Simulation summary

[r2SCAN meta-GGA] CaNiC₂ (Amm2): Im ε_inter at ħω = 3 eV = 7.7, Im ε_inter at ħω = 5 eV = 4.3
[r2SCAN+rVV10] Zr₂TaSe₆ (C2/m): Im ε_inter at ħω = 3 eV = 3.2, Im ε_inter at ħω = 5 eV = 10